wurtzite GaN (P6_3mc), Fe_{Ga}-N_{i}, charge 0, spin 2, about Cs symmetry | DD-PBE0 on HSE06 geometries | net spin on all the Fe atoms 3.39 electrons | net spin on all the Ga atoms 0.08 electrons | net spin on all the N atoms 0.53 electrons